Calculated properties

formula; space group; case; functional; remark; surface energy [J/m²]
Au2Nb; P6/mmm; (10-10) face, 8.0 Å slab; LDA; doubtful: it includes the strain energy of another functional's geometry; 2.38
SnIn6Au2; P-3m1; (10-10) face, 16.1 Å slab; HSE06; doubtful: it includes the strain energy of another functional's geometry; 0.59
Cd2Hg; I4/mmm; (001) face, 8.7 Å slab; LDA; doubtful: it includes the strain energy of another functional's geometry; 0.78
Rh6Nb7; R-3m; (10-11) face, 4.4 Å slab; r2SCAN+SOC; doubtful: it includes the strain energy of another functional's geometry; 2.63